Relaxed structures from a DFT study of N2O adsorbed on fluorinated bixbyite Y2O3(111), with 3.1 bridging F per nm²

They can include metastable forms and reference structures, such as a clean host or a free molecule. Learned potentials proposed many of the starting structures, and made any amorphous part.

A slab (F12N2O67Y48), relaxed in r2SCAN+rVV10 with the first 43 atoms held:
129
Lattice="14.9658 0 0 -7.4829 12.9608 0 0 0 26" pbc="T T F"
F 4.047 0.017 5.001
F 12.923 3.493 5
F 5.474 9.456 5.006
F 0.049 6.609 5.212
F -1.782 9.61 5.212
F 1.732 9.696 5.212
O 3.622 6.319 5.573
O -3.82 6.661 5.574
O 0.197 12.935 5.573
O 10.936 0.109 5.799
O 9.258 3.16 5.781
O 2.113 3.43 5.799
O 5.593 3.358 5.781
O 7.597 6.435 5.781
O 9.4 9.412 5.8
Y -1.974 5.538 6.064
Y 3.67 8.479 6.064
Y -1.698 11.896 6.064
Y 3.773 2.04 6.223
Y 7.346 2.067 6.154
Y 11.31 2.242 6.223
Y 9.499 5.325 6.154
Y 5.602 5.561 6.154
Y 7.366 8.671 6.223
Y 0 8.637 6.348
Y 1.764 5.469 6.401
Y -3.626 8.694 6.401
Y 1.86 11.75 6.401
Y 0.272 2.369 6.498
Y -5.563 11.536 6.499
Y 5.291 12.004 6.497
O 1.866 0.789 6.745
O 13.347 1.215 6.743
O 7.237 10.947 6.746
O 5.519 0.789 7.097
O 11.52 4.381 7.097
O -0.263 4.499 7.071
O 5.409 7.783 7.095
O 3.713 10.479 7.072
O -3.451 10.934 7.072
O -1.658 7.551 7.281
O 1.77 7.746 7.28
O -0.112 10.617 7.281
O 7.58 2.322 8.296
O 5.702 5.234 8.297
O 9.168 5.409 8.299
O 11.042 1.95 8.458
O 3.651 2.42 8.459
O 7.755 8.586 8.461
O 2.037 5.143 8.613
O -4.038 8.622 8.618
O 2.005 12.149 8.616
O 0.25 2.14 8.719
O -5.748 11.667 8.721
O 5.495 12.101 8.721
Y 2.118 0.93 9.099
Y 13.097 1.363 9.097
Y 7.231 10.659 9.099
Y 5.637 1.334 9.187
Y 10.994 4.215 9.188
Y 5.82 7.412 9.187
Y 0.004 4.318 9.299
Y 7.484 4.321 9.346
Y -3.738 10.794 9.302
Y 3.729 10.801 9.309
Y 9.149 1.232 9.446
Y 3.975 4.418 9.45
Y 1.875 7.265 9.5
Y 9.328 7.309 9.454
Y -2.115 7.701 9.509
Y 0.252 10.948 9.509
O -0.248 6.485 9.878
O 1.977 9.49 9.868
O -1.732 9.928 9.883
O 4.031 0.009 9.998
O 12.942 3.481 9.994
O 5.473 9.467 9.998
O 7.214 0.065 10.166
O 11.31 6.219 10.172
O 3.932 6.675 10.165
O 5.793 3.223 10.37
O 9.279 3.407 10.37
O 7.379 6.334 10.373
O 13.193 0.879 11.33
O 1.651 1.09 11.331
O 7.605 10.982 11.33
O 9.568 0.862 11.527
O 0.276 4.141 11.525
O 3.447 4.24 11.538
O 9.441 7.852 11.541
O -4.019 10.645 11.531
O 3.726 11.116 11.553
O 1.634 7.4 11.823
O -1.851 7.841 11.847
O 0.254 10.673 11.842
Y -0.255 6.258 12.105
Y 2.173 9.555 12.109
Y -1.912 10.055 12.105
Y -1.754 3.163 12.2
Y 5.614 9.856 12.205
Y -3.86 12.895 12.205
Y 7.482 12.958 12.259
Y 3.654 6.377 12.399
Y -3.768 6.606 12.405
Y 0.125 12.943 12.4
Y 9.369 3.077 12.52
Y 5.46 3.311 12.52
Y 7.623 6.577 12.523
Y 11.301 0.167 12.555
Y 1.966 3.083 12.551
Y 9.178 9.712 12.552
O -2.099 5.207 12.805
O 4.033 8.517 12.801
O -1.915 12.176 12.816
O 7.369 2.205 12.879
O 9.384 5.286 12.886
O 5.705 5.476 12.886
O 3.81 1.959 13.061
O 11.362 2.324 13.054
O 7.279 8.682 13.061
F -0.053 2.03 13.401
F 5.744 11.897 13.403
F -5.694 11.987 13.401
F 2.001 5.154 13.605
F -4.018 8.639 13.612
F 1.991 12.281 13.703
N 1.409 9.56 14.684
N 1.531 10.26 15.559
O 1.65 10.969 16.478

A slab (F12N2O67Y48), relaxed in r2SCAN+rVV10 with the first 43 atoms held:
129
Lattice="14.9658 0 0 -7.4829 12.9608 0 0 0 26" pbc="T T F"
F 4.047 0.017 5.001
F 12.923 3.493 5
F 5.474 9.456 5.006
F 0.049 6.609 5.212
F -1.782 9.61 5.212
F 1.732 9.696 5.212
O 3.622 6.319 5.573
O -3.82 6.661 5.574
O 0.197 12.935 5.573
O 10.936 0.109 5.799
O 9.258 3.16 5.781
O 2.113 3.43 5.799
O 5.593 3.358 5.781
O 7.597 6.435 5.781
O 9.4 9.412 5.8
Y -1.974 5.538 6.064
Y 3.67 8.479 6.064
Y -1.698 11.896 6.064
Y 3.773 2.04 6.223
Y 7.346 2.067 6.154
Y 11.31 2.242 6.223
Y 9.499 5.325 6.154
Y 5.602 5.561 6.154
Y 7.366 8.671 6.223
Y 0 8.637 6.348
Y 1.764 5.469 6.401
Y -3.626 8.694 6.401
Y 1.86 11.75 6.401
Y 0.272 2.369 6.498
Y -5.563 11.536 6.499
Y 5.291 12.004 6.497
O 1.866 0.789 6.745
O 13.347 1.215 6.743
O 7.237 10.947 6.746
O 5.519 0.789 7.097
O 11.52 4.381 7.097
O -0.263 4.499 7.071
O 5.409 7.783 7.095
O 3.713 10.479 7.072
O -3.451 10.934 7.072
O -1.658 7.551 7.281
O 1.77 7.746 7.28
O -0.112 10.617 7.281
O 7.58 2.317 8.299
O 5.696 5.232 8.299
O 9.164 5.402 8.298
O 11.041 1.947 8.458
O 3.65 2.421 8.461
O 7.754 8.583 8.458
O 2.033 5.15 8.618
O -4.04 8.62 8.617
O 2.006 12.149 8.615
O 0.25 2.143 8.718
O -5.749 11.667 8.72
O 5.501 12.101 8.717
Y 2.117 0.931 9.097
Y 13.098 1.363 9.095
Y 7.234 10.656 9.098
Y 5.634 1.332 9.189
Y 10.991 4.211 9.187
Y 5.818 7.409 9.187
Y 0 4.322 9.3
Y 7.481 4.317 9.346
Y -3.742 10.789 9.303
Y 3.739 10.801 9.296
Y 9.325 7.306 9.448
Y 9.149 1.229 9.452
Y 3.97 4.421 9.455
Y 1.867 7.274 9.511
Y -2.115 7.7 9.516
Y 0.248 10.946 9.503
O -0.248 6.489 9.889
O 1.985 9.502 9.876
O -1.734 9.925 9.872
O 4.027 0.006 9.996
O 12.939 3.478 9.992
O 5.478 9.461 9.994
O 7.216 0.061 10.167
O 11.307 6.216 10.166
O 3.923 6.683 10.172
O 5.789 3.221 10.374
O 9.277 3.401 10.372
O 7.374 6.329 10.37
O 13.191 0.875 11.328
O 1.648 1.091 11.329
O 7.606 10.978 11.331
O 9.565 0.857 11.541
O 0.27 4.138 11.526
O 3.442 4.248 11.543
O 9.434 7.85 11.531
O -4.025 10.638 11.54
O 3.76 11.124 11.52
O 1.619 7.439 11.845
O 0.243 10.662 11.832
O -1.861 7.845 11.87
Y -0.253 6.249 12.126
Y 2.189 9.614 12.099
Y -1.913 10.07 12.104
Y -1.76 3.155 12.199
Y 5.621 9.853 12.201
Y -3.869 12.899 12.203
Y 7.483 12.954 12.257
Y 3.642 6.395 12.403
Y -3.783 6.594 12.397
Y 0.126 12.928 12.399
Y 9.367 3.068 12.522
Y 5.457 3.312 12.524
Y 7.617 6.571 12.521
Y 11.309 0.152 12.55
Y 1.962 3.086 12.551
Y 9.175 9.7 12.559
O -2.114 5.197 12.793
O 4.019 8.539 12.809
O -1.919 12.195 12.793
O 7.368 2.197 12.886
O 9.373 5.277 12.882
O 5.694 5.482 12.887
O 3.804 1.963 13.061
O 11.36 2.308 13.062
O 7.275 8.673 13.059
F -0.055 2.026 13.4
F 5.748 11.893 13.401
F -5.698 11.986 13.402
F 1.978 5.168 13.59
F 2.017 12.085 13.595
F -4.08 8.572 13.654
N -0.886 8.34 14.734
O -1.269 9.455 14.652
N -0.507 7.283 14.8

A slab (F12N2O67Y48), relaxed in r2SCAN+rVV10 with the first 43 atoms held:
129
Lattice="14.9658 0 0 -7.4829 12.9608 0 0 0 26" pbc="T T F"
F 4.047 0.017 5.001
F 12.923 3.493 5
F 5.474 9.456 5.006
F 0.049 6.609 5.212
F -1.782 9.61 5.212
F 1.732 9.696 5.212
O 3.622 6.319 5.573
O -3.82 6.661 5.574
O 0.197 12.935 5.573
O 10.936 0.109 5.799
O 9.258 3.16 5.781
O 2.113 3.43 5.799
O 5.593 3.358 5.781
O 7.597 6.435 5.781
O 9.4 9.412 5.8
Y -1.974 5.538 6.064
Y 3.67 8.479 6.064
Y -1.698 11.896 6.064
Y 3.773 2.04 6.223
Y 7.346 2.067 6.154
Y 11.31 2.242 6.223
Y 9.499 5.325 6.154
Y 5.602 5.561 6.154
Y 7.366 8.671 6.223
Y 0 8.637 6.348
Y 1.764 5.469 6.401
Y -3.626 8.694 6.401
Y 1.86 11.75 6.401
Y 0.272 2.369 6.498
Y -5.563 11.536 6.499
Y 5.291 12.004 6.497
O 1.866 0.789 6.745
O 13.347 1.215 6.743
O 7.237 10.947 6.746
O 5.519 0.789 7.097
O 11.52 4.381 7.097
O -0.263 4.499 7.071
O 5.409 7.783 7.095
O 3.713 10.479 7.072
O -3.451 10.934 7.072
O -1.658 7.551 7.281
O 1.77 7.746 7.28
O -0.112 10.617 7.281
O 7.581 2.32 8.297
O 5.701 5.234 8.298
O 9.168 5.408 8.299
O 11.042 1.95 8.459
O 3.652 2.421 8.46
O 7.755 8.586 8.461
O 2.038 5.145 8.614
O -4.038 8.62 8.618
O 2.004 12.149 8.616
O 0.25 2.141 8.718
O -5.749 11.668 8.72
O 5.496 12.101 8.72
Y 2.118 0.931 9.098
Y 13.097 1.363 9.096
Y 7.231 10.659 9.099
Y 5.637 1.334 9.188
Y 10.993 4.213 9.188
Y 5.822 7.411 9.187
Y 0.004 4.318 9.298
Y 7.484 4.32 9.346
Y -3.739 10.793 9.302
Y 3.73 10.801 9.305
Y 9.148 1.23 9.45
Y 3.976 4.42 9.453
Y 1.874 7.267 9.5
Y 9.329 7.308 9.455
Y -2.115 7.7 9.51
Y 0.247 10.947 9.509
O -0.246 6.485 9.878
O 1.974 9.493 9.863
O -1.735 9.927 9.885
O 4.03 0.01 9.995
O 12.942 3.481 9.993
O 5.473 9.464 9.999
O 7.214 0.064 10.171
O 11.31 6.217 10.172
O 3.933 6.68 10.169
O 5.793 3.223 10.372
O 9.278 3.405 10.372
O 7.38 6.333 10.373
O 13.195 0.879 11.328
O 1.651 1.092 11.33
O 7.606 10.982 11.33
O 9.566 0.86 11.533
O 0.277 4.141 11.523
O 3.448 4.246 11.542
O 9.443 7.851 11.543
O -4.024 10.648 11.528
O 3.732 11.115 11.544
O 1.634 7.409 11.824
O -1.849 7.837 11.845
O 0.246 10.664 11.844
Y -0.251 6.257 12.106
Y 2.169 9.567 12.1
Y -1.922 10.051 12.11
Y -1.754 3.163 12.2
Y 5.616 9.855 12.204
Y -3.861 12.897 12.203
Y -7.483 12.958 12.259
Y 3.654 6.385 12.4
Y -3.765 6.604 12.405
Y 0.126 12.932 12.407
Y 9.368 3.074 12.522
Y 5.462 3.311 12.523
Y 7.626 6.575 12.523
Y 11.305 0.164 12.552
Y 1.966 3.086 12.551
Y 9.178 9.713 12.552
O -2.096 5.206 12.805
O 4.026 8.531 12.826
O -1.918 12.177 12.808
O 7.369 2.2 12.884
O 9.385 5.284 12.886
O 5.704 5.48 12.887
O 3.81 1.962 13.06
O 11.363 2.321 13.054
O 7.279 8.68 13.059
F -0.052 2.031 13.4
F 5.744 11.895 13.399
F -5.694 11.988 13.4
F 1.99 5.165 13.598
F -4.001 8.651 13.6
F 2.015 12.226 13.678
O 1.696 9.488 14.689
N 2.588 9.964 15.316
N 3.424 10.408 15.913

A slab (F12N2O67Y48), relaxed in r2SCAN+rVV10 with the first 43 atoms held:
129
Lattice="14.9658 0 0 -7.4829 12.9608 0 0 0 26" pbc="T T F"
F 4.047 0.017 5.001
F 12.923 3.493 5
F 5.474 9.456 5.006
F 0.049 6.609 5.212
F -1.782 9.61 5.212
F 1.732 9.696 5.212
O 3.622 6.319 5.573
O -3.82 6.661 5.574
O 0.197 12.935 5.573
O 10.936 0.109 5.799
O 9.258 3.16 5.781
O 2.113 3.43 5.799
O 5.593 3.358 5.781
O 7.597 6.435 5.781
O 9.4 9.412 5.8
Y -1.974 5.538 6.064
Y 3.67 8.479 6.064
Y -1.698 11.896 6.064
Y 3.773 2.04 6.223
Y 7.346 2.067 6.154
Y 11.31 2.242 6.223
Y 9.499 5.325 6.154
Y 5.602 5.561 6.154
Y 7.366 8.671 6.223
Y 0 8.637 6.348
Y 1.764 5.469 6.401
Y -3.626 8.694 6.401
Y 1.86 11.75 6.401
Y 0.272 2.369 6.498
Y -5.563 11.536 6.499
Y 5.291 12.004 6.497
O 1.866 0.789 6.745
O 13.347 1.215 6.743
O 7.237 10.947 6.746
O 5.519 0.789 7.097
O 11.52 4.381 7.097
O -0.263 4.499 7.071
O 5.409 7.783 7.095
O 3.713 10.479 7.072
O -3.451 10.934 7.072
O -1.658 7.551 7.281
O 1.77 7.746 7.28
O -0.112 10.617 7.281
O 7.579 2.317 8.298
O 5.695 5.232 8.298
O 9.162 5.4 8.296
O 11.042 1.948 8.459
O 3.65 2.419 8.462
O 7.752 8.584 8.458
O 2.033 5.15 8.618
O -4.044 8.62 8.616
O 2.007 12.15 8.614
O 0.25 2.144 8.72
O -5.747 11.665 8.722
O 5.501 12.102 8.719
Y 2.117 0.929 9.099
Y 13.098 1.364 9.098
Y 7.234 10.657 9.098
Y 5.635 1.331 9.189
Y 10.989 4.21 9.186
Y 5.816 7.41 9.187
Y 0.002 4.322 9.301
Y 7.479 4.317 9.346
Y -3.738 10.787 9.309
Y 3.738 10.802 9.299
Y 9.322 7.304 9.446
Y 9.149 1.23 9.451
Y 3.97 4.42 9.454
Y 1.869 7.275 9.509
Y -2.126 7.701 9.509
Y 0.251 10.948 9.501
O -0.252 6.493 9.883
O 1.987 9.499 9.878
O -1.727 9.924 9.868
O 4.029 0.003 9.999
O 12.939 3.482 9.997
O 5.477 9.463 9.994
O 7.216 0.064 10.166
O 11.299 6.211 10.166
O 3.922 6.682 10.172
O 5.788 3.22 10.373
O 9.275 3.402 10.37
O 7.372 6.329 10.37
O 13.194 0.88 11.33
O 1.649 1.091 11.33
O 7.605 10.982 11.33
O 9.567 0.861 11.538
O 0.271 4.153 11.53
O 3.442 4.246 11.541
O 9.433 7.852 11.527
O 3.755 11.125 11.526
O -4.01 10.627 11.553
O 1.615 7.433 11.846
O -1.889 7.839 11.842
O 0.254 10.672 11.825
Y -0.271 6.272 12.105
Y 2.187 9.607 12.105
Y -1.882 10.06 12.11
Y -1.757 3.166 12.204
Y 5.618 9.856 12.2
Y -3.862 12.892 12.205
Y 7.483 12.958 12.258
Y 3.643 6.391 12.405
Y -3.79 6.594 12.4
Y 0.129 12.933 12.399
Y 9.366 3.069 12.52
Y 5.456 3.31 12.523
Y 7.614 6.571 12.52
Y 11.31 0.157 12.551
Y 1.963 3.088 12.552
Y 9.168 9.7 12.555
O -2.107 5.209 12.815
O 4.02 8.536 12.806
O -1.913 12.19 12.802
O 7.368 2.199 12.886
O 9.369 5.275 12.879
O 5.694 5.48 12.886
O 3.805 1.96 13.061
O 11.361 2.316 13.061
O 7.27 8.674 13.055
F -0.054 2.032 13.401
F 5.748 11.896 13.401
F -5.695 11.983 13.403
F 2.004 5.159 13.61
F 2.016 12.113 13.605
F -4.146 8.545 13.7
N -1.501 9.406 14.688
N -2.17 9.175 15.566
O -2.847 8.937 16.486

A slab (F12N2O67Y48), relaxed in r2SCAN+rVV10 with the first 43 atoms held:
129
Lattice="14.9658 0 0 -7.4829 12.9608 0 0 0 26" pbc="T T F"
F 4.047 0.017 5.001
F 12.923 3.493 5
F 5.474 9.456 5.006
F 0.049 6.609 5.212
F -1.782 9.61 5.212
F 1.732 9.696 5.212
O 3.622 6.319 5.573
O -3.82 6.661 5.574
O 0.197 12.935 5.573
O 10.936 0.109 5.799
O 9.258 3.16 5.781
O 2.113 3.43 5.799
O 5.593 3.358 5.781
O 7.597 6.435 5.781
O 9.4 9.412 5.8
Y -1.974 5.538 6.064
Y 3.67 8.479 6.064
Y -1.698 11.896 6.064
Y 3.773 2.04 6.223
Y 7.346 2.067 6.154
Y 11.31 2.242 6.223
Y 9.499 5.325 6.154
Y 5.602 5.561 6.154
Y 7.366 8.671 6.223
Y 0 8.637 6.348
Y 1.764 5.469 6.401
Y -3.626 8.694 6.401
Y 1.86 11.75 6.401
Y 0.272 2.369 6.498
Y -5.563 11.536 6.499
Y 5.291 12.004 6.497
O 1.866 0.789 6.745
O 13.347 1.215 6.743
O 7.237 10.947 6.746
O 5.519 0.789 7.097
O 11.52 4.381 7.097
O -0.263 4.499 7.071
O 5.409 7.783 7.095
O 3.713 10.479 7.072
O -3.451 10.934 7.072
O -1.658 7.551 7.281
O 1.77 7.746 7.28
O -0.112 10.617 7.281
O 7.58 2.32 8.299
O 5.701 5.236 8.298
O 9.167 5.407 8.3
O 11.04 1.948 8.459
O 3.65 2.42 8.458
O 7.756 8.585 8.461
O 2.036 5.146 8.612
O -4.037 8.62 8.619
O 2.004 12.146 8.617
O 0.25 2.141 8.717
O -5.748 11.667 8.72
O 5.497 12.1 8.719
Y 2.118 0.93 9.097
Y 13.097 1.363 9.094
Y 7.233 10.657 9.099
Y 5.637 1.333 9.188
Y 10.989 4.21 9.19
Y 5.821 7.41 9.188
Y 0.003 4.318 9.295
Y -3.738 10.794 9.301
Y 3.734 10.804 9.301
Y 7.484 4.318 9.351
Y 3.974 4.419 9.449
Y 9.148 1.231 9.454
Y 1.873 7.264 9.499
Y 9.328 7.307 9.456
Y -2.115 7.698 9.51
Y 0.246 10.947 9.51
O -0.245 6.485 9.878
O 1.98 9.493 9.872
O -1.733 9.926 9.888
O 4.03 0.01 9.995
O 12.941 3.481 9.988
O 5.474 9.465 9.999
O 7.213 0.056 10.168
O 11.31 6.215 10.173
O 3.928 6.679 10.167
O 5.783 3.226 10.364
O 9.277 3.406 10.379
O 7.379 6.334 10.374
O 13.197 0.876 11.323
O 1.649 1.091 11.328
O 7.608 10.978 11.329
O 9.568 0.857 11.533
O 0.274 4.138 11.518
O 3.44 4.246 11.538
O 9.444 7.848 11.545
O -4.026 10.646 11.525
O 3.732 11.117 11.541
O 1.628 7.416 11.831
O -1.849 7.832 11.844
O 0.252 10.655 11.864
Y -0.251 6.252 12.106
Y 2.181 9.572 12.087
Y -1.928 10.046 12.114
Y -1.753 3.16 12.192
Y 5.618 9.851 12.207
Y -3.862 12.896 12.202
Y 7.484 12.955 12.257
Y 3.651 6.383 12.399
Y -3.765 6.6 12.404
Y 0.12 12.938 12.408
Y 11.31 0.158 12.547
Y 1.961 3.083 12.548
Y 9.358 3.069 12.544
Y 5.451 3.312 12.515
Y 7.625 6.572 12.524
Y 9.179 9.711 12.551
O 7.345 2.197 12.844
O -2.096 5.202 12.808
O 4.023 8.525 12.806
O -1.922 12.171 12.808
O 9.384 5.282 12.891
O 5.7 5.481 12.883
O 11.369 2.319 13.046
O 3.802 1.961 13.059
O 7.28 8.678 13.059
F -0.055 2.03 13.398
F 5.749 11.891 13.391
F -5.694 11.986 13.399
F 1.972 5.168 13.59
F -3.988 8.658 13.594
F 1.996 12.283 13.693
O 9.373 2.315 15.26
N 10.282 1.627 15.576
N 11.137 0.963 15.873
